Computed values

Compound; Space group; Functional; Average volume per atom [A^3/atom]
NaCrNbS4; P2/m; PET-OMat-S (machine-learned potential); 20.9
SnGeO4; P-421m; SevenNet-l3i5 (machine-learned potential); 11.2